Simulation summary

Task: estimate the r2SCAN+rVV10 result for Cs4CuAgAs2 [C2/m] (at a temperature of 300 K).
Answer: cubic forces at classical thermal displacements percent of harmonic 27, four phonon percent of heat carrying phonons scattering 16 and tunnelling percent of conductivity 17

Task: estimate the r2SCAN result for LaScS3 [Pnma] (at a temperature of 600 K).
Answer: lattice thermal conductivity (a) 1.5 W/(m K), lattice thermal conductivity (b) 1.4 W/(m K) and lattice thermal conductivity (c) 1.2 W/(m K)

Q: What does r2SCAN+rVV10 give for SbPoCl [P6_3mc]?
A: The highest phonon frequency is 206 cm-1, the mean phonon frequency is 95 cm-1, the Debye temperature of the mean phonon frequency is 183 K, the widest phonon gap is 0 cm-1, the zero point energy is 17.8 meV/atom and the isochoric specific heat at 298 K is 0.200 J/(g K).

Task: estimate the HSE06 with spin–orbit coupling result for holes in B8O [Cm].
Answer: Seebeck coefficient at 900 K (doping 1e+18 per cm³) 614 μV/K, Seebeck coefficient at 900 K (doping 1e+19 per cm³) 418 μV/K, Seebeck coefficient at 900 K (doping 1e+20 per cm³) 243 μV/K and Seebeck coefficient at 900 K (doping 1e+21 per cm³) 154 μV/K

Task: estimate the r2SCAN with spin–orbit coupling result for BaGe7P12 [R-3] (remark: The undoped crystal's own electrons and holes change the coefficient by 10 μV/K or more up to 10¹⁸ per cm³ at 900 K, and the second set's often at heavier doping and lower temperature too. Those values hang on the gap, and on giving electrons and holes the same relaxation time. r2SCAN usually makes a gap too narrow. HSE06 gives these bands a gap of 1.62 eV).
Answer: undoped Seebeck coefficient (a, 900 K) 164 μV/K and undoped Seebeck coefficient (c, 900 K) 27 μV/K

Task: estimate the r2SCAN+U and HSE06 result for LiMoP2O7 [P21].
Answer: elastic constant (C46) -16.3 GPa

Task: estimate the r2SCAN result for LiTiO(PO4) [Pnma].
Answer: formation energy -2.84 eV/atom

Task: estimate the r2SCAN result for SrZn(SeO4)2 [R-3].
Answer: highest polar longitudinal frequency 915 cm-1